DFT results

Crystal	Space group	Theory	Result
Fr2NaScCl6	Fm-3m	r2SCAN+rVV10	EFG tensor eigenvalue Vzz for Fr 0.00 ×10²¹ V/m²; EFG tensor eigenvalue Vzz for Na 0.00 ×10²¹ V/m²; EFG tensor eigenvalue Vzz for Sc 0.00 ×10²¹ V/m²; EFG tensor eigenvalue Vzz for Cl 5.75 ×10²¹ V/m²; Cl quadrupolar asymmetry parameter ηQ 0.00; Cl NQCC (absolute value) 11.4 MHz
orthorhombic YSn4	Imma, no. 74	DFT-r2SCAN	EFG tensor eigenvalue Vzz for Y 3.59 ×10²¹ V/m²; Y quadrupolar asymmetry parameter ηQ 0.85